Q: What does DFT (PBEsol) give for a (010) slab of sinoite (disilicon dinitride oxide)?
A: The surface energy per unit area is 2.17 J m⁻².

Q: What does r²SCAN+rVV10 give for InScS3 (No. 141)?
A: The rigidity modulus is 24 GPa and the Young's modulus E is 64 GPa.

Q: What does hybrid DFT (HSE06) give for Li2Sn2Se3 (R-3m)?
A: The calculated E_g (direct) is 0.75 eV.

Task: estimate the DFT (r2SCAN) result for Sn3WO6 (R-3).
Answer: ion-clamped dielectric constant 9.63, min. optical phonon freq. -113 1/cm and max. Gamma-point phonon frequency (incl. LO/TO splitting) 748 1/cm

Task: estimate the Boltzmann equation in r²SCAN result for AlCuGeS4 (No. 82).
Answer: wave-like tunneling fraction of the lattice thermal conductivity at 300 K from the Boltzmann transport equation with r2SCAN 0.79 %, ratio of maximum to minimum directional lattice thermal conductivity at 300 K from the Boltzmann transport equation with the r2SCAN functional 1.32, lattice thermal conductivity along the least conductive direction at 300 K (r2SCAN) 8.49 W/m·K, mean fractional phonon linewidth at T = 300 K from r²SCAN Boltzmann transport calculations 1.60 % and BTE-calculated mean phonon thermal conductivity κ_ph at 300 K using the r²SCAN functional 9.39 W/m·K

Task: estimate the DFT (r2SCAN) result for the Nb2Mg3O8(010) surface (No. 12) (remark: may be polar).
Answer: surface energy per unit area 2.27 J m⁻²

Q: What does DFT (r2SCAN) give for the (310) surface of Sc4ZnAl3 (Im-3m)?
A: The surface energy per unit area is 1.65 J m⁻².

Task: estimate the DFT (r2SCAN) result for the CoCaSi2(100) surface (No. 11) (no spin).
Answer: work function 2.55 eV

Q: What does r²SCAN+rVV10 give for In2PbTe4 (No. 66)?
A: The net spin moment is 0.00 μ_B/atom.

Task: estimate the DFT (r2SCAN) result for Ru3Ti5 (No. 123).
Answer: net spin moment 0.00 μ_B/atom

Q: What does DFT (r2SCAN) give for InBiS2 (No. 11)?
A: The net spin moment is 0.00 μ_B/atom.

Task: estimate the DFT (r2SCAN) result for Zr2Ba3O7 (No. 139).
Answer: mean atomic volume 16.1 Å3/atom

Q: What does DFT (r2SCAN) give for the Sn6NiEr2(130) surface (No. 65) (no spin)?
A: The work function is 4.37 eV.

Q: What does G₀W₀@r²SCAN, with spin-orbit coupling where it matters, averaged at 300 K, over all directions give for SnRbS3 (No. 2) (start: r²SCAN, carriers: electrons)?
A: The average electron effective mass (G0W0) is 0.74 m0.

Q: What does r²SCAN, from the optical spectrum give for LiB6 (lithium hexaboride) (No. 221)?
A: The plasma frequency of the conduction electrons is 5.12 eV.

Q: What does hybrid DFT (HSE06) give for Cu2CdSiS4 (Pmn21)?
A: The net spin moment is 0.00 μ_B/atom.

Task: estimate the HSE06 with spin-orbit coupling where it matters, at 300 K result for AlGeP (No. 156).
Answer: valence-band DOS effective mass m_d* from HSE06 0.46 m0

Task: estimate the DFT (r2SCAN) result for MgTe (F-43m) (temperature: 600, carriers: electrons, doping: 19).
Answer: n-type power factor anisotropy at 600 K (AMSET, best-axis peak over worst-axis value at the same doping) 1.0, peak n-type ZT at 600 K with an assumed lattice thermal conductivity 0.51, electron deformation potential 3.1 eV and electronic contribution to the dielectric constant as entered in AMSET 5.0

Task: estimate the DFT (r2SCAN) result for SnAg2Tl2Te4 (No. 42).
Answer: K_0 27 GPa

Q: What does DFT (r2SCAN) give for ZrMoN (P4/nmm)?
A: The electron-phonon resistivity at 300 K is 19.2 uOhm cm.

Q: What does r²SCAN+DMFT at 600 K with a fixed double counting, paramagnetic, with an assumed rate for phonons give for NiMn3Nb2 (No. 194) (remark: with mostly assumed scattering)?
A: The electrical resistivity at 600 K from dynamical mean-field theory is 78 uOhm cm and the paramagnetic-state thermoelectric power at 600 K from dynamical mean-field theory is 4 uV/K.

Task: estimate the r²SCAN, with independent particles result for Pb3Bi (Pm-3m).
Answer: extinction coefficient k of the film at 248 nm 2.80 and index of refraction of the film at 248 nm 0.41

Q: What does r²SCAN+rVV10 give for the Sb8Se3(0001) surface (No. 166)?
A: The surface energy per unit area is 0.22 J m⁻².

Task: estimate the DFT (r2SCAN) result for Ag6SiO8S (No. 141).
Answer: thermal-conductivity-weighted median phonon mean free path at 300 K from r2SCAN BTE calculations 10.6 nm and τ_4ph⁻¹/τ_tot⁻¹ for heat-carrying modes (r2SCAN-BTE, T = 300 K) 16.4 %

Q: What does r²SCAN+U give for BaBi3Fe3TiO12 (R3)?
A: The site magnetic moment (max.) is 3.96 μB, the μ_0M_s is 0.00 T and the FM stabilisation energy against the most favourable competing order is -147 meV per magnetic atom.

Task: estimate the DFT (r2SCAN) result for Al3Ti3C (No. 227).
Answer: crystal density 3.92 g/cc, formation energy with respect to competing phases 115 meV per atom, cohesive energy 5.17 eV per atom and total DOS at the Fermi energy 0.61 per eV per atom

Q: What does DFT (PBEsol) give for antifluorite Rh2As?
A: The ΔH_f is -0.46 eV per atom.

Task: estimate the r²SCAN+U result for BaMnAs2O8 (No. 12) (remark: without scattering by spins).
Answer: κ_L along a at 300 K (BTE, r2SCAN+U) 2.14 W/m·K, lattice thermal conductivity along the b axis at 300 K (BTE, r2SCAN+U) 3.47 W/m·K, c-axis lattice thermal conductivity at 300 K from the Boltzmann transport equation with r2SCAN+U 1.50 W/m·K, largest principal value of the r2SCAN+U BTE lattice thermal conductivity tensor at 300 K 3.47 W/m·K and average κ_L at 300 K without isotope scattering (r2SCAN+U, phonon BTE) 2.36 W/m·K

Q: What does r²SCAN+U give for Cr4SiS8 (No. 216)?
A: The mean atomic volume is 18.6 Å3/atom.

Task: estimate the r²SCAN+rVV10 result for the NaCs2SbBr6(221) surface (No. 225).
Answer: surface energy per unit area 0.28 J m⁻²

Q: What does DFT (r2SCAN) give for the SnAlMo3Nb3(0001) surface (No. 146)?
A: The surface energy per unit area is 2.51 J m⁻².

Q: What does DFT (r2SCAN) give for InPd2Y4Ge4 (No. 12)?
A: The calculated band gap is 0.00 eV.